Simulation summary

According to GFN1-xTB (tight binding), AlB5N6 in #189 (uniaxially strained by +3% along [1-100]) has a computed bandgap of 2.2 eV.
According to RPBE, Sc3In2N5 in #12 (remark: doubtful: it includes the strain energy of another functional's geometry) has a ΔE_f of -0.8 eV atom⁻¹.